First-principles data

| formula | space group | theory | result |
|---|---|---|---|
| Al₄LaNi₂Sc | Amm2 | MACE-MPA-0 (machine-learned potential) | shear modulus (Hill average) 45.52 GPa; Young's modulus (Hill average) 113.8 GPa; Poisson's ratio (Hill average) 0.250; longitudinal speed of sound in a polycrystal 5.313 km/s; transverse speed of sound in a polycrystal 3.068 km/s; elastic Debye temperature 390.1 K |
| Al₂La₂Se₃Te | Pm | GGA-PBEsol | shear modulus (Hill average) 39.63 GPa; Young's modulus (Hill average) 98.14 GPa; Poisson's ratio (Hill average) 0.238; longitudinal speed of sound in a polycrystal 4.442 km/s; transverse speed of sound in a polycrystal 2.604 km/s; elastic Debye temperature 295.0 K |
| AlCu₂GaSSe₃ | P1 | PET-OMat-S (machine-learned potential) | shear modulus (Hill average) 29.46 GPa; Young's modulus (Hill average) 76.90 GPa; highest zone-centre vibration of the computed cell 391.4 cm⁻¹; energy of mixing from Cu2GaAlSe4 and Cu2GaAlS4 in the I-4 structure 3.628 meV/atom; Poisson's ratio (Hill average) 0.305; longitudinal speed of sound in a polycrystal 4.694 km/s |
| CaGeMgSi₂ | Pm | PET-OMAD-S (machine-learned potential) | shear modulus (Hill average) 15.86 GPa; Young's modulus (Hill average) 42.88 GPa; highest zone-centre vibration of the computed cell 400.4 cm⁻¹; energy of mixing from CaMgSi3 and CaMgGe3 in the Pmn21 structure 10.41 meV/atom; Poisson's ratio (Hill average) 0.351; longitudinal speed of sound in a polycrystal 4.967 km/s |
| CuGa₃P₂Te₂ | P-4m2 | WC | shear modulus (Hill average) 30.69 GPa; Young's modulus (Hill average) 79.93 GPa; elastic constant C11 118.3 GPa; elastic constant C12 30.09 GPa; elastic constant C13 52.18 GPa |
| Cu₃Ni₃Pt₂ | Fmmm | EAM (force field) | shear modulus (Hill average) 62.36 GPa; Young's modulus (Hill average) 168.6 GPa; highest zone-centre vibration of the computed cell 288.3 cm⁻¹; energy of mixing from PtNi3 and PtCu3 in the Pm-3m structure 5.099 meV/atom; Poisson's ratio (Hill average) 0.352; longitudinal speed of sound in a polycrystal 4.492 km/s |
| Au₂Ga₂ScY | P-3m1 | PET-OMAD-S (machine-learned potential) | shear modulus (Hill average) 48.74 GPa; Young's modulus (Hill average) 125.5 GPa; elastic constant C11 209.5 GPa; elastic constant C12 92.77 GPa; elastic constant C13 55.83 GPa; elastic constant C33 114.8 GPa |
| CdZn3S3Se | R3m | Stillinger-Weber (force field) | shear modulus (Hill average) 36.05 GPa; Young's modulus (Hill average) 93.89 GPa; elastic constant C11 127.8 GPa; elastic constant C12 53.21 GPa; elastic constant C13 52.79 GPa; elastic constant C33 139.9 GPa |
| CaMgZn | I4mm | PET-OMat-S (machine-learned potential) | shear modulus (Hill average) 20.03 GPa; Young's modulus (Hill average) 49.45 GPa; elastic constant C11 50.94 GPa; elastic constant C12 17.05 GPa; elastic constant C13 24.47 GPa; elastic constant C33 45.44 GPa |
| TiPtGe | P63/mmc | PET-OMAD-S (machine-learned potential) | shear modulus (Hill average) 59.36 GPa; Young's modulus (Hill average) 159.9 GPa; elastic constant C11 298.2 GPa; elastic constant C12 182.2 GPa; elastic constant C13 106.7 GPa; elastic constant C33 222.1 GPa |
| PtSc₃Si₂Zn₃ | P-62m | PET-MAD-S 1.6 (machine-learned potential) | shear modulus (Hill average) 59.83 GPa; Young's modulus (Hill average) 150.0 GPa; elastic constant C11 165.3 GPa; elastic constant C12 45.60 GPa; elastic constant C13 81.28 GPa; elastic constant C33 173.3 GPa |
| Pt2SSe | P-4m2 | r²SCAN | shear modulus (Hill average) 29.46 GPa; Young's modulus (Hill average) 82.19 GPa; elastic constant C11 189.7 GPa; elastic constant C12 53.63 GPa; elastic constant C13 117.4 GPa |
| GeSi₉ | I-4 | PET-OMAD-S (machine-learned potential) | shear modulus (Hill average) 49.59 GPa; Young's modulus (Hill average) 124.7 GPa; elastic constant C11 142.8 GPa; elastic constant C12 52.18 GPa; elastic constant C13 61.58 GPa; elastic constant C33 133.6 GPa |
| Rb2AuBr | R-3m | GGA-PBEsol | shear modulus (Hill average) 5.84 GPa; Young's modulus (Hill average) 15.13 GPa; elastic constant C11 19.58 GPa; elastic constant C12 6.75 GPa; elastic constant C13 10.37 GPa |
| Sn4PbTe5 | I4 | GGA-PBEsol | shear modulus (Hill average) 29.27 GPa; Young's modulus (Hill average) 72.50 GPa; elastic constant C11 116.0 GPa; elastic constant C12 20.55 GPa; elastic constant C13 2.43 GPa; elastic constant C33 132.8 GPa |
| Nb₅Pt | Cmmm | MACE-MPA-0 (machine-learned potential) | shear modulus (Hill average) 57.52 GPa; Young's modulus (Hill average) 157.6 GPa; Poisson's ratio (Hill average) 0.370; longitudinal speed of sound in a polycrystal 5.197 km/s; transverse speed of sound in a polycrystal 2.361 km/s; elastic Debye temperature 304.1 K |